When RuIrGe$_{2}$ [Pmc2$_{1}$, no. 26] is calculated with r²SCAN, the 4d orbital population per Ru atom (occupied states) is 7.5, the Ru 4d-band center vs. E$_{F}$ (occupied states) is -2.43 eV, the 5d orbital population per Ir atom (occupied states) is 8.0, the Ir 5d-band center vs. E$_{F}$ (occupied states) is -3.30 eV, the 4s orbital population per Ge atom (occupied states) is 1.3 and the Ge 4s-band center vs. E$_{F}$ (occupied states) is -9.39 eV. When RbBaSbSe$_{4}$ [P2$_{1}$/m, no. 11] is calculated with r2SCAN+rVV10, the 5p orbital population per Sb atom (occupied states) is 2.7, the 4p orbital population per Se atom (occupied states) is 4.8 and the selenium 4p band centre (filled states only, valence band top at zero) is -1.55 eV. When Mg$_{3}$Ag$_{2}$Au$_{2}$ [C2/m, no. 12] is calculated with r²SCAN, the 4d orbital population per Ag atom (occupied states) is 9.9, the Ag 4d-band center vs. E$_{F}$ (occupied states) is -5.09 eV, the 5d orbital population per Au atom (occupied states) is 9.8 and the Au 5d-band center vs. E$_{F}$ (occupied states) is -5.03 eV. When Ti$_{4}$InC$_{2}$Bi [P$\bar{6}$m2, no. 187] is calculated with r²SCAN, the 2p orbital population per C atom (occupied states) is 3.4, the C 2p-band center vs. E$_{F}$ (occupied states) is -3.69 eV, the 6s orbital population per Bi atom (occupied states) is 1.7, the Bi 6s-band center vs. E$_{F}$ (occupied states) is -12.02 eV and the 6p orbital population per Bi atom (occupied states) is 3.5. When Ca$_{2}$GdMoO$_{6}$ [P2$_{1}$/c, no. 14] is calculated with r2SCAN+U, the 2p orbital population per O atom (occupied states) is 5.0 and the oxygen 2p band centre (filled states only, valence band top at zero) is -3.68 eV. We ran r2SCAN+rVV10 on C$_{9}$H$_{7}$N$_{7}$ [Pc, no. 7] and found that its 2p orbital population per C atom (occupied states) is 2.7, its carbon 2p band centre (filled states only, valence band top at zero) is -4.84 eV, its 1s orbital population per H atom (occupied states) is 0.7, its hydrogen 1s band centre (filled states only, valence band top at zero) is -6.27 eV, its 2p orbital population per N atom (occupied states) is 3.4 and its nitrogen 2p band centre (filled states only, valence band top at zero) is -4.45 eV. When CoRh$_{4}$ZnGa$_{2}$ [P4/mmm, no. 123] is calculated with r²SCAN, the 3d orbital population per Co atom (occupied states) is 7.5, the Co 3d-band center vs. E$_{F}$ (occupied states) is -3.05 eV, the 4d orbital population per Rh atom (occupied states) is 8.5, the Rh 4d-band center vs. E$_{F}$ (occupied states) is -2.63 eV, the 3d orbital population per Zn atom (occupied states) is 10 and the Zn 3d-band center vs. E$_{F}$ (occupied states) is -7.22 eV. When K3Bi2(PO4)3 [C2/c] is calculated with r²SCAN, the 3p orbital population per P atom (occupied states) is 1.1, the phosphorus 3p band centre (filled states only, valence band top at zero) is -4.95 eV, the 2p orbital population per O atom (occupied states) is 5.1 and the oxygen 2p band centre (filled states only, valence band top at zero) is -2.73 eV. When Np(SeO$_{3}$)$_{2}$ [P2$_{1}$/c, no. 14] is calculated with r2SCAN+U, the 2p orbital population per O atom (occupied states) is 4.8 and the oxygen 2p band centre (filled states only, valence band top at zero) is -3.01 eV. We ran r2SCAN+rVV10 on PbIn$_{4}$S$_{7}$ [Pmn2$_{1}$, no. 31] and found that its 6s orbital population per Pb atom (occupied states) is 1.9, its lead 6s band centre (filled states only, valence band top at zero) is -6.86 eV, its 6p orbital population per Pb atom (occupied states) is 1.4, its 5s orbital population per In atom (occupied states) is 0.9, its indium 5s band centre (filled states only, valence band top at zero) is -6.07 eV and its 5p orbital population per In atom (occupied states) is 1.5. We ran r²SCAN on Zr$_{11}$Co$_{4}$Zn$_{9}$ [Cmmm, no. 65] and found that its 4d orbital population per Zr atom (occupied states) is 3.4, its Zr 4d-band center vs. E$_{F}$ (occupied states) is -1.94 eV, its 3d orbital population per Co atom (occupied states) is 7.9, its Co 3d-band center vs. E$_{F}$ (occupied states) is -1.98 eV, its 3d orbital population per Zn atom (occupied states) is 9.9 and its Zn 3d-band center vs. E$_{F}$ (occupied states) is -7.17 eV. When Rb3ScAs2 [Ibam] is calculated with r2SCAN+rVV10, the 4p orbital population per Rb atom (occupied states) is 6.0, the rubidium 4p band centre (filled states only, valence band top at zero) is -12.21 eV, the 3d orbital population per Sc atom (occupied states) is 1.7, the 4s orbital population per As atom (occupied states) is 1.7, the arsenic 4s band centre (filled states only, valence band top at zero) is -9.22 eV and the 4p orbital population per As atom (occupied states) is 4.5. When Ti5AlSb3 [P63/mcm] is calculated with r²SCAN, the 5p orbital population per Sb atom (occupied states) is 3.6 and the Sb 5p-band center vs. E$_{F}$ (occupied states) is -4.07 eV. When NH$_{4}$GaF$_{4}$ [I4/mcm, no. 140] is calculated with r2SCAN+rVV10, the 2p orbital population per N atom (occupied states) is 4.2, the nitrogen 2p band centre (filled states only, valence band top at zero) is -5.75 eV, the 1s orbital population per H atom (occupied states) is 0.4, the hydrogen 1s band centre (filled states only, valence band top at zero) is -5.77 eV, the 4s orbital population per Ga atom (occupied states) is 0.4 and the gallium 4s band centre (filled states only, valence band top at zero) is -5.08 eV. We ran r²SCAN on SrLaIr$_{4}$ [F$\bar{4}$3m, no. 216] and found that its 5d orbital population per La atom (occupied states) is 2.3, its La 5d-band center vs. E$_{F}$ (occupied states) is -2.85 eV, its 4f orbital population per La atom (occupied states) is 0.3, its La 4f-band center vs. E$_{F}$ (occupied states) is -1.81 eV, its 5d orbital population per Ir atom (occupied states) is 8.0 and its Ir 5d-band center vs. E$_{F}$ (occupied states) is -2.54 eV. When Tl$_{3}$Pb$_{2}$NpS$_{6}$ [C2/m, no. 12] is calculated with r2SCAN+rVV10, the 6s orbital population per Tl atom (occupied states) is 1.9, the thallium 6s band centre (filled states only, valence band top at zero) is -4.09 eV, the 6p orbital population per Tl atom (occupied states) is 0.9, the 6s orbital population per Pb atom (occupied states) is 1.9, the lead 6s band centre (filled states only, valence band top at zero) is -6.58 eV and the 6p orbital population per Pb atom (occupied states) is 1.5.